r2SCAN shifted to the HSE06 gap run on melilite-type Na2LiBe2F7 finished: refractive index at 589 nm (across c) = 1.33, refractive index at 589 nm (along c) = 1.32
r2SCAN meta-GGA run on Ti2Pt9Ga [P4/mmm] finished: unscreened plasma energy of free electrons = 2.89 eV, sunlight absorbed by an opaque piece = 39 %, daylight through a 10 nm film = 9 %, width of hyperbolic range = 0.00 eV, mean interband ε2 from 800 to 2500 nm = 37
r2SCAN meta-GGA run on NaPdH3 [No. 221] finished: unscreened plasma energy of free electrons = 6.83 eV, lowest plasmon = 4.46 eV, width of clear window above plasmon = 0.40 eV, plasmonic quality −ε1/ε2 at 633 nm = 0.39, sunlight absorbed by an opaque piece = 24 %, daylight through a 10 nm film = 32 %
r2SCAN meta-GGA run on Fe17Ni12 [No. 217] finished: states at the Fermi level per eV per atom of its element (Fe 3d) = 0.63, states at the Fermi level per eV per atom of its element (Ni 3d) = 0.57
r2SCAN+U run on MnPuF6 [No. 225] finished: formation energy = -3.5 eV per atom
r2SCAN meta-GGA run on Mg2Pd8Bi [No. 71] finished: unscreened plasma energy of free electrons = 4.30 eV, least unscreened plasma energy over polarisations = 3.83 eV, plasmonic quality −ε1/ε2 at 633 nm = 0.46, sunlight absorbed by an opaque piece = 36 %, daylight through a 10 nm film = 29 %, width of hyperbolic range = 0.00 eV
r2SCAN+U run on Li2CrV3O8 [No. 15] finished: calculated band gap = 0.5 eV
r2SCAN+rVV10 run on KHgSnBr5 [No. 15] finished: mean Bader basin volume (K) = 23.6 Å³, mean Bader basin volume (Hg) = 26.8 Å³, mean Bader basin volume (Sn) = 23.8 Å³, mean Bader basin volume (Br) = 41.3 Å³
r2SCAN+U run on NiAl2GeO6 [No. 146] finished: bulk modulus = 238 GPa
r2SCAN+rVV10 shifted to the HSE06 gap run on Cs3Sr2UTe6 [No. 12] finished: refractive index at 589 nm (at 29° from a) = 2.26, refractive index at 589 nm (at 25° from c) = 2.42, refractive index at 589 nm (at 34° from b) = 2.55
r2SCAN meta-GGA run on ZrAgInSn [No. 47] finished: states at the Fermi level = 0.35 per eV per atom
r2SCAN meta-GGA run on La2MgCoSn [No. 123] finished: colour CIELAB (L*) = 74, colour CIELAB (a*) = 0.00, colour CIELAB (b*) = 1, colour CIELAB (C*) = 1
HSE06 hybrid DFT run on CsAgPuBr5 [No. 15] finished: calculated band gap = 3.2 eV
r2SCAN meta-GGA run on ordered TiIn0.75Al0.25 [No. 123] finished: electrons per atom (filled shells, Ti 3d) = 2.9, band centre from the Fermi level (filled shells, Ti 3d) = -1.34 eV, electrons per atom (filled shells, In 5s) = 1.1, band centre from the Fermi level (filled shells, In 5s) = -6.37 eV, electrons per atom (filled shells, In 5p) = 2.5, band centre from the Fermi level (filled shells, In 5p) = -3.23 eV
r2SCAN meta-GGA run on SrTiSiO5 [No. 15] finished: elastic constant (C46) = 20.7 GPa
r2SCAN meta-GGA run on Nb4Mo3Ru [No. 47] finished: nearest neighbours (Nb–Mo) = 2.75 Å, nearest neighbours (Nb–Ru) = 2.77 Å
r2SCAN meta-GGA run on LaGa4 [Imma] (remark: metallic, and in good metals electrons carry most of the heat) finished: bulk over shear modulus = 1.87, longitudinal sound speed = 4.17 km/s, transverse sound speed = 2.33 km/s, mean sound speed = 2.60 km/s, Debye temperature = 282 K, minimum lattice thermal conductivity = 0.65 W/(m K)
r2SCAN meta-GGA run on LiGd3S4 [No. 221] finished: calculated band gap = 0.0 eV
HSE06 hybrid DFT run on Cs4SrNp3O12 [No. 229] finished: calculated least direct gap = 3.27 eV
r2SCAN meta-GGA run on Y2AuGa2 [No. 12] finished: elastic constant (C46) = 8.7 GPa
r2SCAN meta-GGA run on Mo3Al4Ge2 [No. 5] finished: states at the Fermi level per eV per atom of its element (Mo 4d) = 0.79, states at the Fermi level per eV per atom of its element (Al 3p) = 0.083, states at the Fermi level per eV per atom of its element (Ge 4s) = 0.015, states at the Fermi level per eV per atom of its element (Ge 4p) = 0.056
HSE06 hybrid DFT run on ZnCo3O7 [No. 148] finished: calculated least direct gap = 2.33 eV
r2SCAN meta-GGA run on Ni2ZnGa [No. 123] (remark: metallic, and in good metals electrons carry most of the heat) finished: bulk over shear modulus = 4.32, longitudinal sound speed = 5.03 km/s, transverse sound speed = 2.12 km/s, mean sound speed = 2.39 km/s, Debye temperature = 313 K, minimum lattice thermal conductivity = 1.0 W/(m K)
r2SCAN meta-GGA run on TiVW6 [P4/mmm] finished: electrons per atom (filled shells, Ti 3d) = 2.9, band centre from the Fermi level (filled shells, Ti 3d) = -1.63 eV, electrons per atom (filled shells, V 3d) = 3.9, band centre from the Fermi level (filled shells, V 3d) = -1.59 eV, electrons per atom (filled shells, W 5d) = 5.0, band centre from the Fermi level (filled shells, W 5d) = -2.45 eV
r2SCAN meta-GGA run on Ni2ZnAs [P21/c] finished: volume = 13 Å³ per atom
r2SCAN+rVV10 run on CsIn2PuBr6 [No. 1] finished: energy above hull = 64 meV/atom, cohesive energy = 3.31 eV/atom, density = 4.88 g/cm³, formation energy with spin-orbit coupling = -1.425 eV/atom
r2SCAN+rVV10 run on La2Sc2Bi2P [No. 139] (remark: metallic, and in good metals electrons carry most of the heat) finished: bulk over shear modulus = 1.85, longitudinal sound speed = 4.03 km/s, transverse sound speed = 2.26 km/s, mean sound speed = 2.52 km/s, Debye temperature = 245 K, minimum lattice thermal conductivity = 0.51 W/(m K)
r2SCAN meta-GGA run on CaMnPa2O8 [No. 65] finished: energy above hull = 185 meV/atom, cohesive energy = 6.63 eV/atom, density = 7.02 g/cm³, formation energy with spin-orbit coupling = -3.248 eV/atom
HSE06 hybrid DFT run on Sr8Bi5Cl [I-4] finished: calculated band gap = 0.9 eV
r2SCAN meta-GGA run on LiYNiGe [No. 216] finished: electron density of states mass = 3.1 m_e, effective density of conduction states at 300 K = 1.4e+20 per cm³, distance to the next conduction band = 1.91 eV, hole mass = 0.35 m_e, hole density of states mass = 2.0 m_e, effective density of valence states at 300 K = 7.3e+19 per cm³
r2SCAN+rVV10 run on KPaTe2 [No. 166] finished: field gradient Vzz (K) = -0.94 ×10²¹ V/m², field gradient's asymmetry (K) = 0.10, quadrupole coupling size (K) = 1.38 MHz, highest NQR line (K) = 0.689 MHz, field gradient Vzz (Te) = -1.48 ×10²¹ V/m², field gradient's asymmetry (Te) = 0.41
r2SCAN+rVV10 run on C17H19ClO [P-1] finished: calculated band gap = 4.4 eV